Simulation summary

[DFT-LDA] FeAsO4 (space group P-1), Mn substituting for Fe, 1 in 10 (remark: doubtful: it includes the strain energy of another functional's geometry): substitutional energy = -1.00 eV
[DSH] chalcopyrite AlCuTe2: computed largest eigenvalue gap in the neighborhood of the Fermi level = 2.610 eV, computed energy gap between occupied and unoccupied states = 2.610 eV; vs experiment: band gap = 2.06 eV
[vdW-DF2] TlInSe, (100) film, about 11 Å thick (on the ordered crystal's own axes), with Ag for the outermost Tl: IP = 4.30 eV
[DFT (r2SCAN)] rhombohedral Sn3Se4 (space group #166), 2D slab, 2-layer stack: vacuum work function = 5.15 eV
[hybrid DFT (HSE06)] alpha-PbO, Cr on the Pb site, 1 of 16 replaced (remark: doubtful: differences from other cells or methods may come from unequal k-meshes, smearings or other settings): largest local magnetic moment (spin contribution) = 3.120 Bohr magnetons
[DFT (r2SCAN)] rhombohedral Ni9ScMg2 (space group #166), Ca on the Mg site, 1 of 6 replaced: a = 4.760 Å, c = 23.50 Å, mean dopant–neighbour distance over the 15 closest atoms = 2.884 Å, per-atom volume change ΔV/V0 = 1.475 %
[PET-OMAD-S (machine-learned potential)] monoclinic SnRuSe (space group #14): compression modulus = 112 GPa
[DFT (r2SCAN)] tetragonal PtIr3 (space group #123), neutral missing Ir atom (next to 12 Ir), 48-atom supercell: average outward displacement of the defect's nearest neighbors = -0.054 Å, maximum atomic displacement in the host lattice = 0.070 Å
[DFT (PBEsol)] Fe2NiSe4, thin film exposing the (001) face, film thickness ~10 Å: vacuum work function = 4.93 eV
[r2SCAN+rVV10] rhombohedral Al3In5As4Sb4 (space group #160), neutral missing As atom (site 1 of 4), 48-atom supercell: computed energy gap between occupied and unoccupied states = 0.000 eV
[DFT (PBEsol)] tetragonal Ti2BiNaO6 (space group #99): a = 5.403 Å, c = 4.179 Å
[optB86b-vdW+SOC] (11-20) hexagonal Hg2U surface (space group #191), 5.1-Å-thick slab (remark: doubtful: it includes the strain energy of another functional's geometry): surface energy = 1.13 J/m^2